[PBE] BaAgBi in P63/mmc: calculated density = 7.36 g/cm³, energy relative to competing phases = -83 meV/atom, cohesive energy (E_coh) = 3.00 eV/atom, Fermi-level density of states = 0.02 per eV per atom
[r²SCAN] CoNi2CuAl2 in P-3m1: G = 77 GPa, elastic modulus (E) = 201 GPa
[PBE] YAlO in P4/nmm: V/N = 20 Å³/atom
[r²SCAN] CaUF6 in P-6: V/N = 14 Å³/atom